Simulation summary

1. Nb1 Ni1 Si1 (F-43m): DFT (PBE) volume 15.2 Å³ per atom
2. Ba2 O16 Zr7 (R-3): MACE-MPA-0 (machine-learned potential) E<sub>form</sub> -3.44 eV/atom
3. O6 Pb2 Sn1 Zr1 (R3m): SevenNet-l3i5 (machine-learned potential) bulk elastic modulus 114 GPa
4. Hf1 S8 W3 (P-6m2), on the lattice of W3VS8: PBE+D3(BJ) density of states N(E) averaged over approximately E<sub>F</sub> ± 0.4 eV 0.125 states/eV per atom
5. L10 MnPd: DFT (PBE) (remark: not the ground state) net magnetization 2.23 μB/atom
6. strontium peroxide (Cmmm), at 4 GPa: r2SCAN meta-GGA ρ 4.793 g cm⁻³, average nearest-neighbor distance 1.864 Å, shortest interatomic distance involving Sr 2.548 Å [experiment: SrO2 (tetragonal, I4/mmm) at ambient pressure: density = 4.71 g/cm³ (X-ray density)]
7. aluminum niobate (Imm2), +2% biaxial strain in the (001) plane: DFT (PBE) (remark: doubtful) conduction-band effective mass 1.55 mₑ
8. As3 Lu4 P1 (Pm-3m): PET-MAD-S 1.6 (machine-learned potential) volume 22.3 Å³ per atom